gas-phase Cl2 activation by RhCl(CO)2 through oxidative addition to yield RhCl3(CO)2
functional: ωB97X-D3(BJ)
Cl-Cl distance (broken bond, in the product): 3.27 Å
Cl-Cl Mayer bond order (broken bond, in the product): 0.00
Rh-Cl distance (shorter new bond in the product): 2.26 Å
Rh-Cl Mayer bond order (shorter new bond in the product): 0.95
Rh-Cl distance (longer new bond in the product): 2.29 Å
Rh-Cl Mayer bond order (longer new bond in the product): 1.03